DFT results

Calculations on Ga4Co2O9 [C2/m, #12] with r2SCAN+U yield a calculated least direct gap of 2.49 eV.

Experimentally, ZnGeP2 (I-42d) has a band gap of 2.2 eV and a smallest direct gap of 2.39 eV (300 K, reflectance spectra). Calculations on chalcopyrite ZnGeP2 [I-42d] with QSGW with the vertex yield a band gap by QSGW with the vertex of 2.09 eV and a least direct gap by QSGW with the vertex of 2.18 eV.

With r2SCAN, we obtain for the (101) surface plane of Al6Ru2Ni3 [Immm, #71] (spin-restricted) a surface energy of 2.16 J/m2.

With r2SCAN+U, we obtain for KMnP3O9 [P-6c2] a volume of 14.0 Å³/atom.

Calculations on Y8Sr3GeF32 [Pm, #6] with r2SCAN0 yield a calculated band gap of 8.55 eV.

Calculations on Sn2GeMo3O12 [Pnma] with r2SCAN yield a magnetic moment of 0.00 μB/atom.

Calculations on PbTc2Mo7 [P4/nmm, #129] with r2SCAN+rVV10 yield a volume of 16.5 Å³/atom.

Calculations on La2PF2 [P-3m1] with PBEsol yield a shear modulus of 41 GPa and a Young's modulus of 107 GPa.

With r2SCAN, we obtain for WSc2C2Br [P63/mmc, #194] a magnetic moment of 0.00 μB/atom.

With the RPA on formation and cohesion (on r2SCAN's orbitals), we obtain for Ba3SnO [P63/mmc] a cohesive energy by the RPA of 3.82 eV per atom.

Calculations on Zn15Ni13Co2O32H2 [Cm, #8] with r2SCAN+U yield a largest atomic moment of 1.69 μB, a magnetisation of 0.04 T and a lead of parallel spins over the best other order of -6 meV per magnetic atom.

With r2SCAN+U, we obtain for Y6GeV5O24 [P-1, #2] (remark: the magnetic order is undecided) a largest atomic moment of 0.16 μB, a magnetisation of 0.02 T and a lead of parallel spins over the best other order of 0.0 meV per magnetic atom.